First-principles data

## La4Pd3PtP2As2O4 (Fmm2, No. 42)
DFT (PBEsol) results
heat of formation: -1.98 eV per atom

## In2TeSe (P-3m1), sheet, 2 layers
DFT-LDA results
cleaving energy: 0.17 J m-2

## Sc2TiNbGe2 (P-4m2, No. 115), (001) face, 22.0 Å film
HSE06 hybrid DFT results
WF: 2.79 eV

## AgCu4F8 (C2/m, No. 12)
DFT-LDA results
remark: doubtful: the average over energy may be far from the value at the Fermi level itself, and can even change the other way
near-Fermi-level density of states (DOS, window half-width ≈ 0.4 eV): 0.526 states/eV per atom
spin polarization near the Fermi level: -84.29 %

## CaHfO3 (Imma, No. 74), neutral V_{O} defect (3-fold site), 30-atom cell, from the pure elements
r2SCAN meta-GGA results
ΔEf: 7.28 eV

## Sc2Zn2O5 (P-3m1, No. 164), (10-10) face, 8.3 Å film
r2SCAN+D3(BJ)-ATM results
surface energy σ: 1.51 J m-2

## LaHf2Ir2 (I4/mmm), (100) surface, 4.5 Å film
r2SCAN meta-GGA results
average nearest-neighbour interatomic distance: 2.599 angstrom
slab thickness between the outermost nuclei: 2.335 angstrom
shortest nearest-neighbor distance: 2.474 angstrom

## Ca2Ti3PbO10 (P-1)
MACE-MPA-0+D3(BJ) (machine-learned potential) results
heat of formation: -2.87 eV per atom

## Hf2CrIn (P4/mmm, No. 123)
PET-OMat-S (machine-learned potential) results
wavenumber of the lowest-lying optical phonon at the Brillouin zone centre (negative if imaginary): 74.22 cm^-1

## Ta3Nb2TiC6 (P1, No. 1), neutral V_{C} defect (site 5 of 6), 24-atom cell
DFT (PBEsol) results
remark: doubtful: it relaxed to a cell whose proportions differ from the given one's by over 8%
near-Fermi-level density of states (DOS, window half-width ≈ 0.4 eV): 0.328 states/eV per atom

## KZrSe2F (P21/m, No. 11), (010) face, 5.7 Å film
HISS results
theoretical VBM–CBM gap: 1.77 eV

## Cd2HgTe3 (Pmn21, No. 31), In_{Cd} defect (site 1 of 2), 1 in 8
r2SCAN meta-GGA results
theoretical maximum gap around the Fermi energy: 0.213 eV
theoretical energy of the lowest unoccupied state relative to the highest occupied state: 0.000 eV